Simulation summary

According to r²SCAN+rVV10, the 57Fe Mössbauer parameters of Fe2HBr8 (C2/m, no. 12) has a Fe Mössbauer shift δ (w.r.t. alpha-Fe) of 0.26 mm/s, a Mössbauer quadrupole splitting of iron of 0.49 mm/s, a principal component of the electric field gradient at the iron site of 2.97 ×10²¹ V/m², an EFG asymmetry parameter η at the Fe site of 0.11 and a local spin moment inside the Fe sphere of 3.61 Bohr magnetons.
According to r2SCAN, Hf3Co8Pd (R3m) has a bulk modulus B of 181 GPa.
At the r2SCAN level, Ca2PdP2 (C2/m) shows an ε″ (interband, 3 eV) of 11 and an ε″ (interband, 5 eV) of 7.0.
At the r²SCAN+rVV10 level, CsAuSeS2 (C2/c) shows a distance between the nearest selenium and sulfur atoms of 2.25 Å, a distance between the nearest gold and sulfur atoms of 2.30 Å and a distance between the nearest cesium and sulfur atoms of 3.46 Å.
At the r2SCAN level, Li6UTi2N6 (P-31m, no. 162) shows a formation energy of -1.17 eV atom⁻¹.
At the r²SCAN+SOC level, Ca2PtO4 (Pbam, no. 55) shows a spin-splitting energy ΔE (VB) of 0.00 meV, a valence-band spin-splitting constant of 0.00 eV Å, a magnitude of the conduction-band spin splitting of 0.00 meV and a CB spin-splitting coefficient α of 0.00 eV Å.
At the r2SCAN level, Sc3CoSn3 (C2/m, no. 12) shows a PDOS(E_F) of scandium 3d orbitals per eV per atom of Sc of 0.80, a PDOS(E_F) of cobalt 3d orbitals per eV per atom of Co of 0.89, a PDOS(E_F) of tin 5s orbitals per eV per atom of Sn of 0.016 and a PDOS(E_F) of tin 5p orbitals per eV per atom of Sn of 0.26.
At the r2SCAN level, Y4Pd12Zn (Im-3m, no. 229) shows a single-crystal elastic constant C11 of 193 GPa, a single-crystal elastic constant C12 of 109 GPa and a single-crystal elastic constant C44 of 42.9 GPa.
At the r2SCAN level, TaV (Cmcm, no. 63) shows a L* of 84, a CIELAB a* of -2, a CIE b* of 1 and a CIELAB chroma of 2.
At the r2SCAN level, Pt6CuZn10 (P-31m, no. 162) shows a density of states at the Fermi energy of 0.29 per eV per atom.
At the r2SCAN level, CsK5Ru2O9 (Pnma, no. 62) shows a largest on-site spin moment (sphere-integrated) of 0.88 Bohr magnetons and a min E(other magnetic orders) − min E(altermagnetic orders) of -0.7 meV per magnetic atom.
At the r²SCAN+rVV10 level, CaNd2Po4 (P2/m) shows a hole effective mass along b of 0.41 m0, an effective hole mass along a direction tilted 3° from the normal to the a–b plane of 0.50 m0 and a m* of holes at 3° from the a-axis of 0.54 m0.
In experiments on AlN (P63mc), the pressure slope of the gap is 49 meV/GPa (wurtzite) and the bulk modulus is 202 GPa (wurtzite). According to r2SCAN, aluminium nitride (AlN) has a hydrostatic pressure coefficient of the energy gap of 42.3 meV/GPa, a calculated bandgap volume deformation potential α_V of -8.89 eV, a calculated a_V (lowest direct gap) of -8.89 eV and a bulk modulus of elasticity of 210 GPa.
At the r²SCAN+U level, RbMnHP3O10 (C2, no. 5) shows a magnetization of 0.21 T.
According to r2SCAN, Ta2Ni2Au (P4/mbm, no. 127) has a nearest-neighbour spacing d(Ni–Ni) of 2.41 Å, a distance between the nearest tantalum and nickel atoms of 2.52 Å and a distance between the nearest nickel and gold atoms of 2.66 Å.
At the r²SCAN+U+rVV10 level, Ti2VCl6 (C2/m, no. 12) shows a calculated direct gap E_g^dir of 2.23 eV.
According to r2SCAN, Y2Pt3GeSi4 (P-4m2) has a V/N of 17.4 A^3/atom.
At the r2SCAN level, Cu5Zn (C2/m) shows a formation energy of -0.04 eV atom⁻¹.
According to r2SCAN, Sc5Ru4Ir (P4/mmm, no. 123) has an ε″ (interband, 0.5 eV) of 35, an ε″ (interband, 0.75 eV) of 18, an ε″ (interband, 1 eV) of 14, an ε″ (interband, 1.25 eV) of 9.2, an ε″ (interband, 1.5 eV) of 6.4 and an ε″ (interband, 2 eV) of 7.9.
According to r²SCAN+rVV10, Ta3WSe2S6 (Imm2, no. 44) has a distance between the nearest tungsten and sulfur atoms of 2.43 Å, a distance between the nearest tantalum and sulfur atoms of 2.45 Å and a distance between the nearest tantalum and selenium atoms of 2.58 Å.
According to r²SCAN+U, TlPuCl5 (C2/c, no. 15) has a magnetic moment per atom of 0.00 Bohr magnetons per atom.
At the r2SCAN level, Ba2CaPt4Ga3 (P-4m2, no. 115) shows a mean Bader effective charge Q_B of Ba of 1.29 e, a mean Bader effective charge Q_B of Ca of 1.32 e, a mean Bader effective charge Q_B of Pt of -1.22 e and a mean Bader effective charge Q_B of Ga of 0.33 e.
At the HSE06 level, TaSiTe (P4/nmm) shows a calculated band gap including spin-orbit coupling of 0.00 eV.
According to r2SCAN, Ti3NbGa2C2 (P3m1, no. 156) has a 400–700 nm absorption cross section per volume of a sphere in water in the small-particle limit of 12 μm²/μm³ and a 700–1350 nm absorption cross section per volume of a sphere in water in the small-particle limit of 5.0 μm²/μm³.